First-principles data

| Crystal | Space group | Method | Atomic volume [Å^3/atom] |
|---|---|---|---|
| CsAs<sub>2</sub>Se<sub>3</sub> | Pnma | r²SCAN+rVV10 | 30.6 |
| InPt<sub>3</sub>Y<sub>2</sub>Si<sub>4</sub> | P-4m2 | r2SCAN | 17.9 |